Simulation summary

InGaZnO₄ in the amorphous phase, Zn atom (bonded to 4 O; 2.89 Å from the defect) at an O vacancy (charge 0; the missing O was bonded to 2 In and 1 Zn; nearest metals In at 1.8 Å, In at 1.8 Å, Zn at 2.9 Å, Zn at 3.4 Å and Ga at 3.6 Å) | HSE06 on r2SCAN geometries (remark: such values missed their lab check; a learned potential made the glass) | zinc-67 quadrupolar coupling C_Q -19.2 MHz